Simulation summary

[DFT (r2SCAN)] tetragonal Ti4Mn3Ru [No. 123]: number of 3d electrons per titanium atom in filled states = 2.9, occupied Ti 3d band centre relative to E_F = -1.88 eV, number of 3d electrons per manganese atom in filled states = 5.9, occupied Mn 3d band centre relative to E_F = -1.86 eV, number of 4d electrons per ruthenium atom in filled states = 7.4, occupied Ru 4d band centre relative to E_F = -2.76 eV
[DFT (r2SCAN)] Zr5Ge3B [P63/mcm]: number of 2p electrons per boron atom in filled states = 2.4, occupied B 2p band centre relative to E_F = -2.24 eV
[DFT (r2SCAN)] cubic Sr2ZnMoO6: EFG tensor eigenvalue V_zz for Sr = 0.00 ×10²¹ V/m², EFG tensor eigenvalue V_zz for Zn = 0.00 ×10²¹ V/m², EFG tensor eigenvalue V_zz for Mo = 0.00 ×10²¹ V/m², EFG tensor eigenvalue V_zz for O = 1.90 ×10²¹ V/m², EFG asymmetry (O) = 0.00, O quadrupolar coupling constant C_Q (absolute value) = 1.17 MHz
[r2SCAN+rVV10] CuMn2InSe4 [I-42m]: electron density-of-states effective mass = 0.25 m_0, effective conduction band density of states (300 K) = 3.1e+18 per cm³, energy of the next same-spin conduction band above the lowest conduction band = 0.98 eV, hole effective mass m_p* = 2.7 m_0, hole DOS effective mass = 6.4 m_0, N_v at 300 K = 4.1e+20 per cm³